Computed values

1. initially clean Ge(100)-p(2×2) (asymmetric dimers) with 1.6 O/nm² added, recoil ejection of Ge from the surface, kick along the outward normal to Ge, 3 Ge-Ge and 2 Ge-O bonds to the surface, 0.82 Å below the highest atom, 1.28 nm² cell at 0 K: r2SCAN meta-GGA average Ge-Ge bond length to the surface before the kick 2.61 Å, mean Ge–O anchoring bond length, pre-kick 1.90 Å, mean partial charge from Bader analysis on the oxygen attached to it before momentum transfer -1.19 e